Calculated properties

V2HfPbO8 (#164) by r2SCAN => volume 15.7 Å^3/atom
Ir2V2Ca (#139) by r2SCAN => bandgap calculated with spin–orbit coupling (SOC) 0.00 eV